Calculated properties

When a (110) slab of Ti-Cu-Al compound Ti2CuAl (space group Pmmm) (7.0 Å film) is calculated with PBE, the avg. NN distance rNN is 2.676 Å, the slab thickness d between the centres of the outermost atoms is 4.991 Å and the smallest interatomic separation is 2.659 Å.
We ran PBE on a (11-20) slab of ordered CdS0.5Se0.5 (space group R3m) (8.6 Å film) and found that its avg. NN distance rNN is 2.547 Å, its slab thickness d between the centres of the outermost atoms is 7.066 Å and its smallest interatomic separation is 2.499 Å.
We ran PBE on a (11-20) slab of ordered AlP0.4As0.6 (space group R3m) (4.0 Å film) and found that its avg. NN distance rNN is 2.361 Å, its slab thickness d between the centres of the outermost atoms is 2.577 Å and its smallest interatomic separation is 2.302 Å.
We ran PBEsol on a (11-20) slab of ordered WGe0.5Si0.5 (space group P-6m2) (4.7 Å film) and found that its avg. NN distance rNN is 2.467 Å, its slab thickness d between the centres of the outermost atoms is 3.908 Å and its smallest interatomic separation is 2.384 Å.
When a (10-10) slab of Bi-Pd compound BiPd (space group P63/mmc) (11.1 Å film) is calculated with PBEsol, the avg. NN distance rNN is 2.789 Å, the slab thickness d between the centres of the outermost atoms is 9.473 Å and the smallest interatomic separation is 2.777 Å.
When a (0001) slab of Fe-Co compound FeCo2 (space group P-3m1) (6.2 Å film) is calculated with PBE, the avg. NN distance rNN is 2.487 Å, the slab thickness d between the centres of the outermost atoms is 4.040 Å and the smallest interatomic separation is 2.487 Å.
We ran PBEsol on a (010) slab of ordered MnP0.5As0.5 (space group Pmc21) (5.9 Å film) and found that its avg. NN distance rNN is 2.243 Å, its slab thickness d between the centres of the outermost atoms is 4.714 Å and its smallest interatomic separation is 2.165 Å.
We ran PBE on the (001) surface of LaNbO4 (space group I41/a) (11.7 Å film) and found that its avg. NN distance rNN is 1.965 Å, its slab thickness d between the centres of the outermost atoms is 10.59 Å and its smallest interatomic separation is 1.832 Å.
When a (111) slab of Cu3Au-type MnNi3 (4.0 Å film) is calculated with PBEsol, the avg. NN distance rNN is 2.416 Å, the slab thickness d between the centres of the outermost atoms is 2.227 Å and the smallest interatomic separation is 2.394 Å.
We ran PBEsol on a (100) slab of MnP-type rhodium germanide (5.7 Å film) and found that its avg. NN distance rNN is 2.427 Å, its slab thickness d between the centres of the outermost atoms is 4.837 Å and its smallest interatomic separation is 2.417 Å.
We ran PBEsol on a (010) slab of stannic oxide (space group Pbca) (14.5 Å film) and found that its avg. NN distance rNN is 2.023 Å, its slab thickness d between the centres of the outermost atoms is 14.21 Å and its smallest interatomic separation is 1.969 Å.
When a (10-10) slab of cadmium(II) sulfide (space group P63/mmc) (13.2 Å film) is calculated with r²SCAN, the avg. NN distance rNN is 2.700 Å, the slab thickness d between the centres of the outermost atoms is 12.18 Å and the smallest interatomic separation is 2.672 Å.